Crystal  Space group  System  Functional  Shortest chlorine-cobalt distance [Å]  Shortest chlorine-silicon distance [Å]  Distance from Cl to the nearest ideal Si lattice site (vacant) [Å]
cobalt monosilicide  No. 198  interstitial Cl atom, most favorable site, Cl coordination: 2 Co + 2 Si, host Si off-lattice  r2SCAN  1.95  2.06  1.30